Simulation summary

1. Cu15Au4Ge in P4/mmm: r2SCAN meta-GGA ΔEf -0.02 eV per atom
2. AlGeSe in R-3m: HSE06 hybrid DFT theoretical min. direct gap 1.41 eV
3. ordered MgSe0.5S0.5 in P3m1, #156: HSE06 hybrid DFT theoretical band-gap energy 3.90 eV
4. Y5AsTe4(10-17) surface in R-3m, #166: r2SCAN+rVV10 surface formation energy 0.80 J/m²
5. CuIn2AsS2 in I-4m2, interstitial Mg: the study of a defect (r2SCAN, against HSE06's band edges) defect formation energy at mid-gap under the most favorable growth conditions 1.66 eV, ΔEf of the interstitial (EF at mid-gap, μ of the pure element) -0.54 eV
6. K2BaTa2O7(001) surface in I4/mmm, #139: band alignment in G0W0 (on r2SCAN's bands) E_vac − E_VBM (G0W0, lowest-energy surface) 5.42 eV, one-shot GW electron affinity at the most stable facet 1.34 eV
7. Sc12Co6In(110) surface in Im-3, #204: r2SCAN meta-GGA surface formation energy 1.52 J/m²
8. InSbTe3 in R3m, #160: HSE06 hybrid DFT theoretical min. direct gap 0.69 eV
9. Ba2Ru7O18 in P-1, #2: r2SCAN+U net magnetic moment μ 0.00 Bohr magnetons per atom
10. hexagonal Y2O3 in P-3m1, #164: r2SCAN meta-GGA ΔEf -3.82 eV per atom; vs measured: Y2O3 (C): formation enthalpy -1905.3 kJ/mol (298 K)
11. SrYNi2P2 in P63/mmc, #194: r2SCAN meta-GGA ΔEf -1.16 eV per atom
12. YNiO3 in P21/c: r2SCAN+U mean atomic volume 10.6 Å^3/atom
13. MnIr3 in P63/mmc, #194: r2SCAN meta-GGA ΔEf -0.20 eV per atom
14. Ag2Cr3TaS8 in R-3m, #166: r2SCAN meta-GGA elongation of the Wulff shape 1.01, equilibrium crystal shape (ECS) flatness 1, percentage area of the main crystallographic form in the equilibrium habit 41 %, weighted surface energy of the Wulff shape 0.71 J/m², energy of formation for a particle 5 nanometres in size -0.778 eV per atom, sphericity Ψ of the equilibrium particle shape 0.96
15. HfTi2O6(10-1) surface in C2/m, #12: r2SCAN+rVV10 valence band maximum below the vacuum level 7.25 eV
16. Y2Ir2Ga in Immm, #71: DFT (PBEsol) mean atomic volume 19.6 Å^3/atom